First-principles data

Within r2SCAN meta-GGA, Ta5Si3N (space group P63/mcm, #193) is found to have a ħω_p of 3.76 eV, a root mean square (RMS) electron velocity on the Fermi surface of 4.84 ×10⁵ m/s, a resistivity–mean free path product (ρλ) of 18.2 ×10⁻¹⁶ Ω m², a lowest Drude plasma frequency of 3.27 eV, a plasma frequency along the direction where it is highest of 4.59 eV and a resistivity scaling figure of merit ρλ for the best axis of 12.0 ×10⁻¹⁶ Ω m². Sc2Pt4InGe (space group Amm2) was studied in r2SCAN meta-GGA, where its ħω_p equals 3.21 eV, its root mean square (RMS) electron velocity on the Fermi surface equals 4.67 ×10⁵ m/s, its resistivity–mean free path product (ρλ) equals 24.0 ×10⁻¹⁶ Ω m², its lowest Drude plasma frequency equals 2.25 eV, its plasma frequency along the direction where it is highest equals 4.40 eV and its resistivity scaling figure of merit ρλ for the best axis equals 13.5 ×10⁻¹⁶ Ω m². Within r2SCAN+rVV10, Tl3UNp3S8 (space group R-3m) is found to have a ħω_p of 1.10 eV, a root mean square (RMS) electron velocity on the Fermi surface of 2.45 ×10⁵ m/s, a resistivity–mean free path product (ρλ) of 103 ×10⁻¹⁶ Ω m², a lowest Drude plasma frequency of 0.06 eV, a plasma frequency along the direction where it is highest of 1.35 eV and a resistivity scaling figure of merit ρλ for the best axis of 69.1 ×10⁻¹⁶ Ω m². ZrTi5C6 (space group C2/m) was studied in r2SCAN meta-GGA, where its ħω_p equals 3.59 eV, its root mean square (RMS) electron velocity on the Fermi surface equals 6.37 ×10⁵ m/s, its resistivity–mean free path product (ρλ) equals 25.7 ×10⁻¹⁶ Ω m², its lowest Drude plasma frequency equals 3.53 eV, its plasma frequency along the direction where it is highest equals 3.66 eV and its resistivity scaling figure of merit ρλ for the best axis equals 24.8 ×10⁻¹⁶ Ω m². Within r2SCAN meta-GGA, NbTiHf (space group C2/m, #12) is found to have a ħω_p of 3.97 eV, a root mean square (RMS) electron velocity on the Fermi surface of 3.11 ×10⁵ m/s, a resistivity–mean free path product (ρλ) of 10.3 ×10⁻¹⁶ Ω m², a lowest Drude plasma frequency of 3.07 eV, a plasma frequency along the direction where it is highest of 5.20 eV and a resistivity scaling figure of merit ρλ for the best axis of 6.08 ×10⁻¹⁶ Ω m². Within r2SCAN meta-GGA, La3Ni2Rh4 (space group P-1) is found to have a ħω_p of 2.63 eV, a root mean square (RMS) electron velocity on the Fermi surface of 2.83 ×10⁵ m/s, a resistivity–mean free path product (ρλ) of 21.6 ×10⁻¹⁶ Ω m², a lowest Drude plasma frequency of 2.37 eV, a plasma frequency along the direction where it is highest of 2.81 eV and a resistivity scaling figure of merit ρλ for the best axis of 19.4 ×10⁻¹⁶ Ω m². Within r2SCAN meta-GGA, In2Pd3Ba (space group P6/mmm, #191) is found to have a ħω_p of 4.60 eV, a root mean square (RMS) electron velocity on the Fermi surface of 8.87 ×10⁵ m/s, a resistivity–mean free path product (ρλ) of 22.4 ×10⁻¹⁶ Ω m², a lowest Drude plasma frequency of 2.42 eV, a plasma frequency along the direction where it is highest of 7.19 eV and a resistivity scaling figure of merit ρλ for the best axis of 9.92 ×10⁻¹⁶ Ω m². Within r2SCAN meta-GGA, IrNi9Ge2 (space group P4/mmm, #123) is found to have a ħω_p of 3.48 eV, a root mean square (RMS) electron velocity on the Fermi surface of 2.46 ×10⁵ m/s, a resistivity–mean free path product (ρλ) of 13.0 ×10⁻¹⁶ Ω m², a lowest Drude plasma frequency of 2.92 eV, a plasma frequency along the direction where it is highest of 3.72 eV and a resistivity scaling figure of merit ρλ for the best axis of 11.0 ×10⁻¹⁶ Ω m². InAu2Pd9 (space group P4/mmm, #123) was studied in r2SCAN meta-GGA, where its ħω_p equals 4.94 eV, its root mean square (RMS) electron velocity on the Fermi surface equals 3.80 ×10⁵ m/s, its resistivity–mean free path product (ρλ) equals 9.78 ×10⁻¹⁶ Ω m², its lowest Drude plasma frequency equals 4.44 eV, its plasma frequency along the direction where it is highest equals 5.17 eV and its resistivity scaling figure of merit ρλ for the best axis equals 9.36 ×10⁻¹⁶ Ω m². Within r2SCAN meta-GGA, CaYRhGe2 (space group C2/m) is found to have a ħω_p of 3.05 eV, a root mean square (RMS) electron velocity on the Fermi surface of 4.34 ×10⁵ m/s, a resistivity–mean free path product (ρλ) of 25.5 ×10⁻¹⁶ Ω m², a lowest Drude plasma frequency of 1.68 eV, a plasma frequency along the direction where it is highest of 4.42 eV and a resistivity scaling figure of merit ρλ for the best axis of 13.3 ×10⁻¹⁶ Ω m². Within r2SCAN meta-GGA, Ga4Ni4Y3 (space group Immm, #71) is found to have a ħω_p of 3.95 eV, a root mean square (RMS) electron velocity on the Fermi surface of 4.27 ×10⁵ m/s, a resistivity–mean free path product (ρλ) of 14.0 ×10⁻¹⁶ Ω m², a lowest Drude plasma frequency of 2.74 eV, a plasma frequency along the direction where it is highest of 4.93 eV and a resistivity scaling figure of merit ρλ for the best axis of 9.24 ×10⁻¹⁶ Ω m². Zn3Au5La2 (space group Ibam, #72) was studied in r2SCAN meta-GGA, where its ħω_p equals 3.83 eV, its root mean square (RMS) electron velocity on the Fermi surface equals 4.86 ×10⁵ m/s, its resistivity–mean free path product (ρλ) equals 17.4 ×10⁻¹⁶ Ω m², its lowest Drude plasma frequency equals 3.61 eV, its plasma frequency along the direction where it is highest equals 4.22 eV and its resistivity scaling figure of merit ρλ for the best axis equals 13.7 ×10⁻¹⁶ Ω m². Within r2SCAN meta-GGA, Fe5WV6 (space group Immm, #71) is found to have a ħω_p of 3.78 eV, a root mean square (RMS) electron velocity on the Fermi surface of 3.02 ×10⁵ m/s, a resistivity–mean free path product (ρλ) of 11.3 ×10⁻¹⁶ Ω m², a lowest Drude plasma frequency of 3.64 eV, a plasma frequency along the direction where it is highest of 3.93 eV and a resistivity scaling figure of merit ρλ for the best axis of 10.5 ×10⁻¹⁶ Ω m². Pd2CoNiTe6 (space group R3, #146) was studied in r2SCAN meta-GGA, where its ħω_p equals 2.90 eV, its root mean square (RMS) electron velocity on the Fermi surface equals 3.67 ×10⁵ m/s, its resistivity–mean free path product (ρλ) equals 23.9 ×10⁻¹⁶ Ω m², its lowest Drude plasma frequency equals 2.86 eV, its plasma frequency along the direction where it is highest equals 3.00 eV and its resistivity scaling figure of merit ρλ for the best axis equals 23.2 ×10⁻¹⁶ Ω m². Rh4Fe3Ti (space group P4/mmm, #123) was studied in r2SCAN meta-GGA, where its ħω_p equals 3.53 eV, its root mean square (RMS) electron velocity on the Fermi surface equals 2.60 ×10⁵ m/s, its resistivity–mean free path product (ρλ) equals 12.1 ×10⁻¹⁶ Ω m², its lowest Drude plasma frequency equals 3.02 eV, its plasma frequency along the direction where it is highest equals 3.75 eV and its resistivity scaling figure of merit ρλ for the best axis equals 11.0 ×10⁻¹⁶ Ω m². Nb2Co7 (space group Fmmm) was studied in r2SCAN meta-GGA, where its ħω_p equals 2.91 eV, its root mean square (RMS) electron velocity on the Fermi surface equals 2.03 ×10⁵ m/s, its resistivity–mean free path product (ρλ) equals 14.0 ×10⁻¹⁶ Ω m², its lowest Drude plasma frequency equals 2.85 eV, its plasma frequency along the direction where it is highest equals 2.98 eV and its resistivity scaling figure of merit ρλ for the best axis equals 13.3 ×10⁻¹⁶ Ω m².